Simulation summary

DFT-HSE06 gives MnLuKS3 in Cmcm a theoretical VBM–CBM gap of 3.24 eV.

DFT-HSE06 predicts that Ti2Sc4Si3N3 in C2/c has a theoretical VBM–CBM gap of 0.00 eV.